Computed values

When the gas-phase oxidative addition Mo(CH2CHCH2)Cp(CO) + H2O → MoH(CH2CHCH2)Cp(OH)(CO) is calculated with PW6B95-D3(BJ)//ωB97X-D3(BJ) (remark: the same calculation in ωB97M-V missed its lab check on transition metals' reaction enthalpies), the molar reaction enthalpy Δ_rH at T = 298 K is -37.6 kJ mol⁻¹.
When the gas-phase reaction Ir(thd)(CO)2 + NH3 → Ir(NH2)(CO)2 + Hthd (thd: 2,2,6,6-tetramethyl-3,5-heptanedionato) is calculated with r2SCAN-D4//PBE0-D3(BJ) (remark: not checked against measurements), the ΔH(298 K) of reaction is 128.7 kJ mol⁻¹.
We ran r2SCAN-D4//ωB97X-D3(BJ) on MoCl4 + SiH3 → MoCl3 + SiH3Cl (abstraction, gas phase) (remark: the same calculation in ωB97M-V missed its lab check on transition metals' reaction enthalpies) and found that its molar reaction enthalpy Δ_rH at T = 298 K is -92.6 kJ mol⁻¹.
When the gas-phase reaction CH3CH2SH + SiF(OSiH3)3 → HF + Si(OSiH3)3(SCH2CH3) (second reactant: a molecular model of a fluoride; surface modeled: silica) is calculated with PW6B95-D3(BJ)//ωB97X-D3(BJ) (remark: not checked against measurements), the molar reaction enthalpy Δ_rH at T = 298 K is 89.9 kJ mol⁻¹.
We ran ωB97M(2)//PBE0-D3(BJ) on the gas-phase reaction PdCp(allyl) + HF → PdCpF + propene (remark: not checked against measurements; a ground state's spin is unsure) and found that its ΔH(298 K) of reaction is 156.3 kJ mol⁻¹.
When the gas-phase reaction IrI3 + H2 → IrHI2 + HI is calculated with r2SCAN-D4//PBE0-D3(BJ) (remark: not checked against measurements; a ground state's spin is unsure), the ΔH(298 K) of reaction is 33.7 kJ mol⁻¹.
We ran ωB97M-V//PBE0-D3(BJ) on the gas-phase reaction CH3CH(CH3)NCCH2 → CH3CHCH2 + CH2CNH (remark: not checked against measurements) and found that its enthalpy change for the reaction at 298 K is 82.5 kJ mol⁻¹.
We ran ωB97M-V//ωB97X-D3(BJ) on the gas-phase abstraction Co(tmeda)Cl2 + H → Co(tmeda)Cl + HCl (tmeda: tetramethylethylenediamine) (remark: this method missed its lab check on transition metals' reaction enthalpies) and found that its molar reaction enthalpy Δ_rH at T = 298 K is -21.5 kJ mol⁻¹, its reaction free energy ΔG at 100 °C and 1 bar is -40.5 kJ mol⁻¹, its reaction free energy ΔG at 200 °C and 1 bar is -45.0 kJ mol⁻¹, its reaction free energy ΔG at 300 °C and 1 bar is -49.3 kJ mol⁻¹ and its reaction free energy ΔG at 400 °C and 1 bar is -53.3 kJ mol⁻¹.
We ran r2SCAN+rVV10//PBE0-D3(BJ) on the gas-phase reaction Si(CH3)3(OH) → C2H6 + Si(CH3)(OH) (remark: not checked against measurements) and found that its enthalpy change for the reaction at 298 K is 249.5 kJ mol⁻¹.
We ran rev-vdW-DF2//PBE0-D3(BJ) on the gas-phase reaction EtCpH → EtCp + H (EtCpH: 1-ethylcyclopentadiene) (remark: not checked against measurements) and found that its enthalpy change for the reaction at 298 K is 332.8 kJ mol⁻¹.
We ran PBE0-D3(BJ) on the gas-phase reaction BHCl2 → BCl + HCl (remark: not checked against measurements) and found that its enthalpy change for the reaction at 298 K is 366.0 kJ mol⁻¹ and its reaction entropy at 298 K and 1 bar is 132 J/(mol K).
When the ligand-exchange pathway from GeCl4 + SiH2I2 to GeCl3I + SiH2ClI in the gas phase is calculated with CCSD(T)//ωB97X-D3(BJ) (remark: not checked against measurements), the molar reaction enthalpy Δ_rH at T = 298 K is -20.9 kJ mol⁻¹.
We ran PW6B95-D3(BJ)//ωB97X-D3(BJ) on the gas-phase addition WO2Cl2 + SiH2Cl2 → WO(SiH2ClO)Cl3 (remark: not checked against measurements) and found that its molar reaction enthalpy Δ_rH at T = 298 K is -65.9 kJ mol⁻¹.
When the gas-phase reaction CHCNH2 → CHCNH + H is calculated with CCSD(T)//PBE0-D3(BJ), the enthalpy change for the reaction at 298 K is 361.8 kJ mol⁻¹.
When the gas-phase abstraction Pt(CH3)3Cp + OH → Pt(CH2)(CH3)2Cp + H2O is calculated with r2SCAN-D4//ωB97X-D3(BJ) (remark: the same calculation in ωB97M-V missed its lab check on transition metals' reaction enthalpies), the molar reaction enthalpy Δ_rH at T = 298 K is -83.0 kJ mol⁻¹.
We ran r2SCAN-D4//ωB97X-D3(BJ) on the gas-phase ligand exchange AlCl3 + AlI3 → AlCl2I + AlClI2 (remark: not checked against measurements) and found that its molar reaction enthalpy Δ_rH at T = 298 K is 1.8 kJ mol⁻¹.
We ran PBE0-D3(BJ) on the gas-phase reaction CH3CHCHN(CH3)CH3 → CH3CHCHNCH3 + CH3 and found that its enthalpy change for the reaction at 298 K is 265.8 kJ mol⁻¹ and its reaction entropy at 298 K and 1 bar is 169 J/(mol K).
When the gas-phase reaction CH3N(CH3)CHO → HN(CH3)2 + CO is calculated with ωB97M-V//PBE0-D3(BJ) (remark: not checked against measurements), the enthalpy change for the reaction at 298 K is 68.2 kJ mol⁻¹.
We ran ωB97M(2)//PBE0-D3(BJ) on the gas-phase reaction In(iPr)Cl2 → InHCl2 + propene (remark: not checked against measurements) and found that its ΔH(298 K) of reaction is 100.3 kJ mol⁻¹.
When the gas-phase reaction CH4 → CH3 + H is calculated with rev-vdW-DF2//PBE0-D3(BJ), the enthalpy change for the reaction at 298 K is 439.2 kJ mol⁻¹.
We ran PW6B95-D3(BJ)//ωB97X-D3(BJ) on the gas-phase oxidative addition MoCp2 + SiH2Cl2 → Mo(SiH2Cl)Cp2Cl (remark: the same calculation in ωB97M-V missed its lab check on transition metals' reaction enthalpies) and found that its molar reaction enthalpy Δ_rH at T = 298 K is -146.1 kJ mol⁻¹.
When the gas-phase reaction Bi(NHMe)3 → BiH(NHMe)2 + HN=CH2 is calculated with CCSD(T)//PBE0-D3(BJ) (remark: not checked against measurements), the ΔH(298 K) of reaction is 103.2 kJ mol⁻¹.
When the gas-phase reaction Ni(CO)4 → Ni(CO)3 + CO is calculated with rev-vdW-DF2//PBE0-D3(BJ) (remark: the same calculation in ωB97M-V missed its lab check), the enthalpy change for the reaction at 298 K is 120.8 kJ mol⁻¹.
When the gas-phase reaction CF2CCHC(CF2)OH → CF2CCC(CF2)OH + H is calculated with ωB97M(2)//PBE0-D3(BJ) (remark: not checked against measurements), the enthalpy change for the reaction at 298 K is 382.0 kJ mol⁻¹.